First-principles data

Calculations on the (110) surface of B1 BiLa (terminated by BiLa over BiLa) with r2SCAN+rVV10 yield a mean of the two principal surface stresses (tension positive) of 0.8 N/m.